Computed values

PuHfBr6 (space group C2/m) by r2SCAN+rVV10 -> formation energy from the elements -1.66 eV per atom
CuAl(SO4)2Cl·14H2O (space group P-1) by r2SCAN+rVV10 -> formation energy from the elements -1.24 eV per atom
La2AgSbS5 (space group Cmc21) by r2SCAN -> formation energy from the elements -1.42 eV per atom
Ti$_5$CrIr$_4$ (space group No. 123) by r2SCAN -> formation energy from the elements -0.74 eV per atom